Simulation summary

A substitutional Ir impurity at the Pt site in YPt2B in P3_212 (1 in 18) was studied in HSE06 (remark: doubtful: it includes the strain energy of another functional's geometry), where its energy of substitution equals 0.52 eV.